Computed values

[r²SCAN] Si3N4 [P63/m], β-Si3N4-type structure, in shear on (0001) along [-12-10], other stresses relaxed (remark: this method missed its lab check; the crystal gives way abruptly): theoretical strength in shear τ_th (first local maximum of the Cauchy stress) = 30.7 GPa
[PBE0-D3(BJ)] gaseous InMeF2: permanent dipole moment = 4.66 D, HOMO level = -9.25 eV, theoretical H-L gap = 7.45 eV, zero-point correction = 102.7 kJ mol⁻¹, S°_298 = 332 J/(mol K), strongest IR band position (harmonic) = 587 cm⁻¹
[r²SCAN on r²SCAN+rVV10 geometries] amorphous sp²-bonded BN, one Kr atom (remark: not checked against measurements; the glass is a bond-switching model): energy of solution at the energetically preferred site (w.r.t. the free gas, negative means bound, median of 5 model cells) = 0.08 eV
[r²SCAN-D4/SMD//B3LYP-D4 with no outer waters] TaO(OH)3(H2O)2 + C2H8O7P2 = Ta(C2H6O7P2)(OH)3(H2O) + 2 H2O (aqueous), ligand, in any protonation state: 1-hydroxyethane-1,1-diphosphonate (remark: not checked against measurements, and ωB97M-V/SMD's mean absolute error on binding constants is 8.1 log units): log K at 25 °C = 16.3
[scalar-relativistic r²SCAN] an isolated pair of neutral B and W atoms, lowest electronic state found, positive if the W end is positive: net electric dipole at a pair distance of 1.6 Å = 2.55 D, net electric dipole at a pair distance of 1.8 Å = 2.92 D
[rev-vdW-DF2 with HSE06 band edges] tetragonal BaTiO3 [P4mm], zinc substitutional on barium, with the pure elements as reservoirs (remark: the perfect host is probably unstable at 0 K; not checked against measurements): ΔH_f (E_F = E_VBM + E_g/2) = 5.28 eV, most stable charge state with the Fermi level at midgap = 0.00 e
[rev-vdW-DF2] adsorbed CHCCH on N/Ti-terminated TiN(100): shortest C–Ti bond length between adsorbate and surface = 2.14 Å, C–H bond length in the adsorbate = 1.09 Å, d(C–C) in the adsorbate = 1.31 Å
[r²SCAN ΔSCF on HSE06 geometries] HfO2/GaAs(110) stack, O atom (bonded to 3 Hf at 1.99 to 2.14 Å; 2.0 Å into the amorphous HfO2 from the interface) in a stack (remark: atoms' shifts narrowly missed their lab check; one small model of the interface): ΔE_B(O 1s) referenced to the average line position inside the a-HfO2 layer = -0.36 eV
[HSE06 + Boltzmann transport with a constant mean free path] CaAu [Cmcm], r2SCAN structure, axes a < c < b (remark: not checked against measurements): transverse ordinary magnetoresistance Δρ/ρ_0 (three-axis mean, B × mean free path = 100 T·nm) = 1.4 %, transverse ordinary magnetoresistance Δρ/ρ_0 (three-axis mean, B × mean free path = 1000 T·nm) = 39 %, ordinary (orbital) longitudinal magnetoresistance averaged over three axes at a field–mean-free-path product of 100 T nm = 0.50 %, ordinary (orbital) longitudinal magnetoresistance averaged over three axes at a field–mean-free-path product of 1000 T nm = 12 %
[r²SCAN] Rh(Sn) Σ11 (113)/[1-10] symmetric tilt grain boundary, fcc Rh host with Sn at the boundary, substituting for Rh 2.3 Å from the boundary plane, one solute atom per 0.84 nm² (remark: this method missed its lab check): segregation energy relative to a substitutional site in bulk Rh (negative = favorable segregation) = 0.03 eV
[harmonic transition-state theory on optB88-vdW//rev-vdW-DF2] NiSi(111), Ni/Si-terminated: cyclo[C(CH2CH3)(SiH3)CHCHCHCH]* → cyclo[C(CH2CH3)(SiH2)CHCHCHCH]* + H* (remark: the same calculation in rev-vdW-DF2 missed its lab check on barriers; no saddle, as the path falls straight to the products): log10 of the forward rate coefficient in s⁻¹ at 200 °C = 10.3, log10 of the forward rate coefficient in s⁻¹ at 300 °C = 10.7, log10 of the forward rate coefficient in s⁻¹ at 400 °C = 11.0, log10(k_rev/s⁻¹) at 300 °C, per site at unit coverages = 4.2, reactive sticking coefficient at 300 °C (log10) = 0.0
[RPBE] threefold-coordinated Ga with a dangling bond, bonded to two As and one O, near the interface of Al2O3 on the Ga-terminated GaAs(001) surface, 0.8 Å into the GaAs from interface 1, the upper cation-terminated (001) face of GaAs against Al2O3, total charge 0, reaction: Ga• + HF → Ga-F + H (remark: one path at one site in one model; the released atom ends up bonded, not free; the start is hardly a minimum; not checked against measurements): barrier for the forward reaction = 0.00 eV
[CCSD(T)//ωB97X-D3(BJ)] dissociative (e,2e) reaction of gas-phase NiCl leading to Cl⁺ and atomic Ni (remark: not checked against measurements): reaction threshold energy from thermochemistry at 0 K = 16.69 eV
[r²SCAN] one N atom replacing one O atom in a-InGaZnO4 cooled at a rate of 270 K ps⁻¹, charge -1, as a nitride ion, with N bonded to Ga at 1.87 Å, Zn at 1.91 Å, Zn at 1.95 Å, In at 2.14 Å (remark: a learned potential made the glass): highest harmonic wavenumber of the defect with the host atoms frozen = 679 cm⁻¹, Bader charge q_Bader of that N = -1.52 e
[HSE06] substitutional Ti on an Zn site with added H near the amorphous HfO2/amorphous InGaZn4O7 interface, 2.0 Å into the amorphous InGaZn4O7 from interface 1 (remark: one site in one model): net spin magnetic moment in charge state +3 = 0.00 μB
[HSE06] silicon dangling bond with two Si neighbors and one O neighbor, near the interface between Si(001) and HfSiO4, 0.6 Å into the Si from interface 2, the lower (001) face of Si against HfSiO4, Fermi level at the VBM of Si, against H2 molecules (remark: one site in one model; not checked against measurements): formation energy starting from the H-saturated site, charge state q = +1 = 0.85 eV, formation energy starting from the H-saturated site, charge state q = 0 = 1.23 eV